| Crystal | Method | E_f [eV per atom] | measured |
|---|---|---|---|
| rock-salt vanadium(III) nitride | SevenNet-l3i5 (machine-learned potential) | -1.00 | formation enthalpy -217.3 kJ/mol (B1) |